Computed values

[r2SCAN+U, by a search for non-collinear orders] hexagonal Pt₂Fe₃NaO₉ (space group P6₃/mcm): net moment with spins free to turn = 0.00 μB per formula unit
[r2SCAN+U, by a search for non-collinear orders] Fe3Mo2O9 (space group P21): net moment with spins free to turn = 0.37 μB per formula unit
[r2SCAN+U, by a search for non-collinear orders] orthorhombic TiGaIn₃Fe₆MnO₁₈ (space group Pnn2): net moment with spins free to turn = 3.56 μB per formula unit
[r2SCAN+U, by a search for non-collinear orders] orthorhombic MoOF (space group Pmn2₁): net moment with spins free to turn = 0.00 μB per formula unit
[r2SCAN, by a search for non-collinear orders] monoclinic Ru₄TiZrCr₂Sr₂Ba₄K₂O₂₄ (space group C2/m): net moment with spins free to turn = 3.29 μB per formula unit
[r2SCAN, by a search for non-collinear orders] hexagonal FeCa₃O₅ (space group P6₃/mmc): net moment with spins free to turn = 0.00 μB per formula unit